Computed values

| Compound | Symmetry | System | Functional | Remark | Result |
|---|---|---|---|---|---|
| InAgTe$_{2}$ | Pna2$_{1}$, #33 | indium-site cadmium, substituted fraction x = 1/8 | HSE06 hybrid DFT | doubtful: it includes the strain energy of another functional's geometry | ΔE$_{sub}$ 0.8 eV |
| AlIn$_{6}$P$_{2}$As$_{5}$ | R3m, #160 | - | r2SCAN meta-GGA | - | unit cell dimension a 4.234 Å; unit-cell parameter c 72.64 Å |
| Zn2NI | Pnma | (001) surface, 11.8 Å film | HISS | - | EA 3.7 eV |
| Au$_{5}$Pd$_{4}$ | - | (100) film, approximately 8 Å thick, {110} in cubic notation | DFT (PBEsol) | - | vacuum work function 5.1 eV |
| Cu2ZnGeS3Te | Cm | neutral Zn-on-Te antisite, 32-atom cell | DD-PBE0+SOC | - | calculated largest E$_{g}$ near the Fermi energy 0.527 eV; calculated HOMO-LUMO energy gap ΔE$_{HL}$ 0.527 eV |
| In$_{2}$AuBaGe(100) | I4mm, #107 | 9.3 Å thick | r2SCAN+SOC | - | calculated band gap E$_{g}$ 0.0 eV |
| Ga$_{3}$NiSc$_{3}$Ge$_{2}$ | P31m, #157 | germanium-site lead, substituted fraction x = 1/6 | HSE06 hybrid DFT | - | ΔE$_{sub}$ 1.5 eV |
| ScBaP$_{2}$O$_{8}$ | P$\bar{3}$m1, #164 | neutral phosphorus monovacancy, calculated in a cell of 36 atoms | DFT (PBEsol) | - | near-Fermi-level density of states (DOS, window half-width ≈ 0.4 eV) 0.559 states/eV per atom |
| AlB$_{5}$P$_{5}$As | Pm, #6 | neutral antisite boron on the phosphorus sublattice (site 5 of 5), calculated in a cell of 24 atoms | r2SCAN meta-GGA | - | average outward relaxation of the first-neighbor shell around the defect -0.041 Å; displacement d$_{max}$ of the most displaced host atom 0.235 Å |
| Ti2Mo2S7Te | P3m1 | In substituting for Ti (3-fold site), 1 in 8 | r2SCAN meta-GGA | - | near-Fermi-level density of states (DOS, window half-width ≈ 0.4 eV) 0.273 states/eV per atom; spin polarization near the Fermi level 5.12 %; total spin moment per cell 1.403 μB; highest spin magnetic moment among all atomic sites 0.293 μB |
| Ni$_{4}$CoFe(110) | Pmm2, #25 | 6.0 Å thick | SOGGA | - | calculated band gap E$_{g}$ 0.0 eV |
| Ga$_{2}$Ni$_{2}$Ba | Cmcm, #63 | - | DFT (PBEsol) | - | near-Fermi-level density of states (DOS, window half-width ≈ 0.4 eV) 0.644 states/eV per atom |